First-principles data

DFT-r2SCAN predicts that titanium monotelluride [No. 194] has a density of 6.29 g/cm³, an energy above competing phases of 50 meV/atom, a cohesive energy of 4.24 eV/atom and a states at Fermi level of 0.48 per eV per atom. DFT-PBEsol gives Y2PdAl [No. 225] an energy of formation of -0.58 eV per atom. DFT-r2SCAN predicts that ZrCuSiP [P4/nmm] has a density of 5.84 g/cm³, an energy above competing phases of 20 meV/atom, a cohesive energy of 5.20 eV/atom and a states at Fermi level of 0.15 per eV per atom. DFT-r2SCAN predicts that D023 Pd3In has a density of 11.28 g/cm³, an energy above competing phases of -23 meV/atom, a cohesive energy of 4.18 eV/atom and a states at Fermi level of 0.19 per eV per atom. DFT-r2SCAN gives BaSi2B2O8 [Pnma] an electronic permittivity of 2.74, a lowest optical vibration at Γ of 76 cm⁻¹ and a highest vibration at Γ, with the longitudinal shift of 1218 cm⁻¹. G₀W₀@HSE06 (with r2SCAN's spin-orbit coupling added) predicts that HgAsO3 [P-31m] (start: HSE06) has a least direct gap by G0W0 from HSE06 with spin-orbit coupling of 3.98 eV and an excess of the least direct gap over the band gap by G0W0 from HSE06 with spin-orbit coupling of 0.23 eV. DFT-HSE06 gives InTiTaO6 [P21/c] a net moment of 0.00 μB per atom. DFT-r2SCAN gives Ag7O8 [Fm-3m] a net moment of 0.00 μB per atom. r2SCAN with spin-orbit coupling, by independent particles and with the shift to HSE06's gap predicts that KNaSb2S4 [No. 5] (gap: HSE06, wavelength: 589, thickness: 500) has a spread of the onset of absorption between polarisations with spin-orbit coupling of 0.43 eV, a limiting solar efficiency of a film 500 nm thick with spin-orbit coupling of 16.9 % and an electronic permittivity by independent particles with spin-orbit coupling of 6.51. a thermal average over PBEsol's bands (fitted to HSE06's) predicts that RbTlO2 [No. 166] (carriers: electrons) has an electrons' conductivity mass on HSE06's bands of 0.315 mₑ. r2SCAN, with a core hole predicts that NaRh2P2 [No. 139] (element: Rh) has a mean Rh 3d5/2 binding energy with a core hole of 308.09 eV and a range of the Rh 3d5/2 binding energies over the sites of 0.00 eV. As measured, AcCl3 (P63/m) has a density of 4.81 g/cm³ (printed as specific gravity). r2SCANh predicts that actinium chloride [No. 176] has a theoretical least direct gap of 6.39 eV and a density of 4.72 g/cm³. DFT-HSE06 gives Sn3GeTeS3 [No. 31] a theoretical band gap of 1.06 eV. r2SCAN+rVV10 predicts that CaLu2Po4 [P2/m] has a volume of 35.2 Å³ per atom. PET-OMAD, anharmonic (SCPH), static frequency at 300 K (on a structure that the potential relaxed and DFT didn't) gives PbGeTe2 [No. 166] (temperature: 300) a static frequency of the lowest optical mode at Γ at 300 K by SCPH in a learned potential of 41 cm⁻¹. AMSET (r2SCAN's bands fitted to HSE06's, with spin-orbit coupling) predicts that KNbN2 [No. 122] (temperature: 300, bands: hse06, carriers: holes, doping: 19) has a mobility of holes at 300 K by AMSET of 26 cm²/(V s), a mobility of holes at 300 K by AMSET along the second-best axis of 30 cm²/(V s), a share of polar phonons in the pure crystal's scattering of holes at 300 K of 88 %, a rate at which polar phonons scatter holes in the pure crystal at 300 K of 53.8 per ps, a mobility with 10¹⁹ holes per cm³ at 300 K by AMSET of 23 cm²/(V s) and a conductivity with 10¹⁹ holes per cm³ at 300 K by AMSET of 37 S/cm.